{"formula": "CH2CH2I adsorbed on the Ir(111) surface precovered with 2.9 × 10^14 PF3/cm²", "case": "surface cell area 1.03 nm²", "xc": "optB88-vdW//rev-vdW-DF2", "remark": "the same calculation in rev-vdW-DF2 missed its lab check on clean surfaces", "energy of formation from CH4(g), HI(g) and H2(g) [eV]": 0.53, "change in adsorbate binding energy from the clean surface (positive = weakened, negative = strengthened) [eV]": 0.13}
{"formula": "CHOH(ads) on Rh(211) with an initial acetylacetonate coverage of 1.7 per nm²", "case": "1.78 nm² cell, acac: acetylacetonate", "xc": "rev-vdW-DF2", "remark": "this method missed its lab check on clean surfaces", "energy of formation from CH4(g), H2O(g) and H2(g) [eV]": 0.70}
{"formula": "Si vacancy near the SiO2/Si0.5Ge0.5(001) interface (Si0.5Ge0.5 strained to Si)", "case": "interface 1, 4.9 Å into the Si0.5Ge0.5 layer, first shell 2 Ge + 2 Si, EF at the VBM (Si0.5Ge0.5), μ_Si from elemental Si", "xc": "DFT-HSE06", "remark": "one site in one model; a nearby site is lower; a lower state of another sort isn't counted; a broken-symmetry spin state; not checked against measurements", "formation energy of the 0 charge state [eV]": 3.37}
{"formula": "CH2CH2I adsorbed on the Ru(0001) surface precovered with 2.9 × 10^14 PF3/cm²", "case": "surface cell area 1.02 nm²", "xc": "rev-vdW-DF2", "remark": "this method missed its lab check on clean surfaces; an adsorbed state may be short-lived", "energy of formation from CH4(g), HI(g) and H2(g) [eV]": 0.17}
{"formula": "AlF2 adsorbed on Al-terminated D023-ZrAl3(110)", "xc": "RPBE//rev-vdW-DF2", "remark": "the same calculation in rev-vdW-DF2 missed its lab check", "formation energy (reference species: Al(s), HF(g), H2(g)) [eV]": -3.36}
{"formula": "CH3C(CH2)NC(CH2)NC(CH2)CH3 on Al/Cu-terminated η2-CuAl(001) (axis setting b < c < a)", "xc": "rev-vdW-DF2", "remark": "this method missed its lab check", "energy of formation from CH4(g), NH3(g) and H2(g) [eV]": 6.88}
{"formula": "SiHCl2 on O-precovered (12.3 O/nm²) Ru/Si-terminated CsCl-type RuSi(110)", "case": "surface cell area 0.97 nm²", "xc": "r2SCAN+rVV10//rev-vdW-DF2", "remark": "the same calculation in rev-vdW-DF2 missed its lab check on clean surfaces; the surface itself rearranges; the layer rearranges into a lower form than its reference; the search may have missed a lower arrangement of the layer; may include a further rebuilding of the surface", "energy of formation from HCl(g), SiH4(g) and H2(g) [eV]": -1.73, "change in adsorbate binding energy from the clean surface (positive = weakened, negative = strengthened) [eV]": 1.55}
{"formula": "Hf(cyclo[CCHCHCHCH])CpCl adsorbed on Hf/N-terminated HfN(100)", "xc": "rev-vdW-DF2", "remark": "this method missed its lab check", "formation energy w.r.t. Hf(s) + CH4(g) + HCl(g) + H2(g) [eV]": 5.91}
{"formula": "N_O near the SiO2/Al0.25Ga0.75N polar-face interfaces", "case": "2.5 Å into the amorphous SiO2 from interface 2, the N face, (000-1), of Al0.25Ga0.75N against SiO2, at a site bonded to 2 Si, Fermi level at the VBM of Al0.25Ga0.75N, against N2 molecules and O2 molecules", "xc": "HISS", "remark": "one site in one model; includes a wider rearrangement of the stack; not checked against measurements", "formation energy of the +3 charge state [eV]": 1.65}
{"formula": "interstitial H near the interface of Al2O3 on cation-terminated In0.5Ga0.5As(001)", "case": "0.6 Å into the amorphous Al2O3 from interface 1, the upper cation-terminated (001) face of In0.5Ga0.5As against Al2O3, bonded to 1 O at charge +1, bonded to 1 O at charge -1, Fermi level at the VBM of In0.5Ga0.5As, against H2 molecules", "xc": "DFT-HSE06", "remark": "one site in one model; not checked against measurements", "formation energy of the +1 charge state [eV]": -0.69}
{"formula": "SiH3SiHSiH3 on CH3CH(CH3)O-covered C54 TiSi2(111) (Si-terminated, initially 4.4 CH3CH(CH3)O/nm²)", "case": "surface cell area 1.36 nm²", "xc": "RPBE//rev-vdW-DF2", "remark": "the same calculation in rev-vdW-DF2 missed its lab check on clean surfaces; the surface itself rearranges; an adsorbed state may be short-lived; the layer has a lower arrangement that the search missed; the search may have missed a lower arrangement of the layer", "energy of formation from SiH4(g) and H2(g) [eV]": 3.42, "change in adsorbate binding energy from the clean surface (positive = weakened, negative = strengthened) [eV]": 3.17}
{"formula": "a Si vacancy near the interface of Hf0.5Zr0.5O2/SiO2 on Si(001)", "case": "1.7 Å into the Si from interface 1, the upper (001) face of Si against SiO2, at a site bonded to 4 Si, Fermi level at the VBM of Si, against Si", "xc": "HISS", "remark": "one site in one model; a nearby site is lower; a lower state of another sort isn't counted; includes a wider rearrangement of the stack; not converged with the cell's size; not checked against measurements", "formation energy of the -2 charge state [eV]": 6.45}
{"formula": "C vacancy near the interface of a SiO2 layer on 4H-SiC(1-100)", "case": "1.2 Å into the 4H-SiC from interface 2, at a site bonded to 4 Si, Fermi level at the VBM of 4H-SiC, against graphite", "xc": "HISS", "remark": "one site in one model; the carrier is trapped on other atoms nearby; involves a charge that breaks a bond of the interface's own; not checked against measurements", "formation energy of the -2 charge state [eV]": 11.24}
{"formula": "SiFCH3 on the Mo/Si-terminated (110) surface of tetragonal MoSi2", "xc": "r2SCAN+rVV10//rev-vdW-DF2", "remark": "the same calculation in rev-vdW-DF2 missed its lab check", "E_f (vs. CH4(g), SiH4(g), HF(g), H2(g)) [eV]": -1.68}
{"formula": "interstitial O near the interface of amorphous HfO2 on amorphous InGaZnO4", "case": "6.1 Å into the amorphous InGaZnO4 from interface 1, bonded to 1 In + 1 O + 1 Zn at charge 0, bonded to 3 Ga + 1 In at charge -2, Fermi level at the VBM of amorphous InGaZnO4, against O2 molecules", "xc": "DFT-HSE06", "remark": "one site in one model; not checked against measurements", "formation energy of the 0 charge state [eV]": 1.34, "formation energy of the -1 charge state [eV]": 4.02, "formation energy of the -2 charge state [eV]": 5.08}
{"formula": "In on Al's site near the interface of amorphous Al2O3 on amorphous InGa3Zn2O8", "case": "4.8 Å into the amorphous Al2O3 from interface 2, at a site bonded to 5 O, Fermi level at the VBM of amorphous InGa3Zn2O8, against tetragonal In and fcc Al", "xc": "HISS", "remark": "one site in one model; a hybrid's energy for a metal is a doubtful reference; not checked against measurements", "formation energy of the 0 charge state [eV]": 3.71}
{"formula": "interstitial O near the Si(001)/Si2N2O interface", "case": "3.8 Å into the Si from interface 2, bonded to 2 Si at charge 0, Fermi level at the VBM of Si, against O2 molecules", "xc": "HISS", "remark": "one site in one model; not checked against measurements", "formation energy of the 0 charge state [eV]": -3.36}
{"formula": "Ni(CH3C(CH2)CH3)Cl adsorbed on Al-terminated NiAl(100)", "xc": "rev-vdW-DF2", "remark": "this method missed its lab check; a bond is so stretched that an adsorbate may be little more than its pieces", "formation energy w.r.t. Ni(s) + CH4(g) + HCl(g) + H2(g) [eV]": -0.31}